Within harmonic transition-state theory on optB88-vdW//rev-vdW-DF2, the reaction Ru(cymene)(tmm)* → Ru(cyclo[C(CH(CH3)2)CHCHC(CH2)CHCH])(tmm)* + H* on Ru(0001) precovered with 10.1 H per nm² (1.59 nm² cell, cymene: p-cymene, tmm: trimethylenemethane) (remark: the same calculation in rev-vdW-DF2 missed its lab check on clean surfaces' barriers; the search may have missed a lower arrangement of the layer; may be too fast, as any rise to the separated fragments isn't counted) is found to have a log₁₀ of the forward rate constant kf (s⁻¹) at 200 °C of 11.2, a log₁₀ of the forward rate constant kf (s⁻¹) at 300 °C of 11.5 and a log₁₀ of the forward rate constant kf (s⁻¹) at 400 °C of 11.7.
Ti(NH2)Br4* → Ti(HBr)(NH)Br3* on N/Ti-terminated TiN(100) was studied in harmonic transition-state theory on rev-vdW-DF2 (remark: this method missed its lab check on barriers), where its log₁₀ of the forward rate constant kf (s⁻¹) at 200 °C equals 1.1, its log₁₀ of the forward rate constant kf (s⁻¹) at 300 °C equals 3.4, its log₁₀ of the forward rate constant kf (s⁻¹) at 400 °C equals 5.0 and its log10 kb(300 °C) in s⁻¹, backward reaction equals 11.7.